Computed values

Formula, Case, Theory, Remark, Result
4-layer stack of InSe in AbbA CaaC AccA CbbC stacking, "stacking written from the bottom layer up, anion sites capitalized", optB86b-vdW, not checked against measurements, perpendicular separation of neighbouring atomic planes across the gap between layers 1 and 2 from the bottom 3.008 angstrom; perpendicular separation of neighbouring atomic planes across the gap between layers 2 and 3 from the bottom 3.071 angstrom; perpendicular separation of neighbouring atomic planes across the gap between layers 3 and 4 from the bottom 3.008 angstrom
amorphous-phase InGaZnO4, "Ga atom (bonded to 4 O; 3.92 Å from the defect) at an O vacancy holding one H (charge -1; as H on metal; the missing O was bonded to 1 In and 2 Zn; nearest metals Zn at 1.9 Å, In at 2.2 Å, Zn at 2.4 Å, Ga at 3.0 Å and Zn at 3.5 Å)", r2SCAN, "such values missed their lab check; a learned potential made the glass; metals trap two of the electrons, and in HSE06 such forms are almost never as stable as charge +1", nuclear quadrupole coupling constant C_Q of ⁷¹Ga 15.8 MHz; quadrupole asymmetry parameter η 0.61
CH3CCH2* on Al-terminated θ-CuAl2(001), -, RPBE//rev-vdW-DF2, the same calculation in rev-vdW-DF2 missed its lab check, reaction energy of formation from gaseous CH4 and gaseous H2 2.84 eV
amorphous indium zinc oxide with an atomic In:Zn ratio of 1:5, "In atom (bonded to 5 O; 3.55 Å from the defect) at interstitial H (charge -1; as H on metal; nearest metals Zn at 1.6 Å, Zn at 1.7 Å, Zn at 2.7 Å, Zn at 2.7 Å and Zn at 2.8 Å)", r2SCAN, "not checked against measurements; a learned potential made the glass; usually not the lowest form at this charge; without the cell's charged background, about 0.2 eV higher per unit of positive charge; with the core hole its sign may differ", "initial-state indium 1s core-electron binding energy minus its mean value in the film without defects 0.13 eV; In 1s binding energy shift in the initial-state approximation, relative to the same atom without the defect -0.27 eV"
"fluorinated α-Al2O3(0001), with 5.1 terminal F and 5.1 bridging F per nm²", "band of the Al-F stretch of F bonded to Al (mixed with the motion of the slab's own bonds; 7 modes per cell), cell area 1.4 nm²", PBEsol, such values missed their lab check in r2SCAN+rVV10, intensity-weighted centroid of the harmonic frequencies 920 cm-1
4H-carborundum, "tungsten at an interstitial site (W_{i}), M_tot = 0 μ_B at q = +4, M_tot = 1 μ_B at q = +3", r2SCAN, an unsure charge correction; one charge would lose its carrier to a band; such values missed their lab check, "energy released on relaxing charge state +4 from the equilibrium geometry of charge state +3 to its own 0.44 eV; SHR in charge state +4, from the geometry of charge state +3 15; ħΩ (charge +4, +4/+3 configuration coordinate) 25 meV; energy released on relaxing charge state +3 from the equilibrium geometry of charge state +4 to its own 0.54 eV; SHR in charge state +3, from the geometry of charge state +4 18; ħΩ (charge +3, +4/+3 configuration coordinate) 26 meV"
single N-for-O substitution in an amorphous oxide with cation composition In:Ga:Zn = 1:1:4, "O site, originally CN = 4 with r(O–Zn) = 1.94, 1.99, 2.01, 2.02 Å", HSE06, "a learned potential made the glass; not checked against measurements, and a related check on crystals missed; a single hole may be bound too weakly; one site in one model; may include the glass's own relaxation", (0/-) defect level below the bottom of the conduction band 0.73 eV; (0/-) defect level above the top of the valence band 1.66 eV
bare TiN(100), "Hf atom (in Cl3Hf; bonded to 3 Cl, and to N of the surface) of the adsorbed product of the step HfCl4 → HfCl3* + Cl*, coverage 0.86 per nm²", r2SCAN on r2SCAN+rVV10 geometries, the program warned about the relaxation's electronic state; the product may have lower forms, "Bader atomic charge q(Hf) in the electronic ground state 2.03 e; Bader charge on core-ionised Hf, counting the hole's positive charge 1.69 e; screening electrons gained by the adsorbate with the core hole (Bader count, which overstates charge transfer) 1.21"
interstitial H in amorphous In-Ga-Zn oxide (In:Ga:Zn = 10:1:1), mean over sites, HSE06 (relaxed in HSE06), a learned potential made the glass; not checked against measurements; in r2SCAN it would probably ionise first at some sites, "lowest elementary-step migration energy of metal-bound H to another metal, charge -1 0.85 eV"
free-standing (111) slab of polar orthorhombic (Pca21) ZrO2 with 2 cation layers, "polar axis: c, in-plane lattice: relaxed, areas: as cut, surfaces: bare, face labels: by as-cut polarization", r2SCAN+rVV10, "not checked against measurements; the film left that phase as it relaxed, and what it became depends on the search", cation layer 1 effective coordination number (layers numbered from the +P face) 6.7; cation layer 2 effective coordination number (layers numbered from the +P face) 6.6
single Li atom on freestanding 1H-TaS2 monolayer with one S vacancy in the top S layer, adatom site after deposition from below, rev-vdW-DF2, the same calculation in r2SCAN+rVV10 missed its lab check, z coordinate relative to the sheet's mid-plane -3.01 angstrom
N dangling bond (backed by two Si) with S in place of the N near the interface of SiO2 on Si3N4, at a depth of 6.0 Å in amorphous Si3N4 from interface 2, HSE06, one site in one model; the glass itself may hold the carrier; this method missed its lab check, "ε(+2/+1) − E_VBM, a-Si3N4 0.07 eV; ε(+1/0) − E_VBM, a-Si3N4 0.21 eV"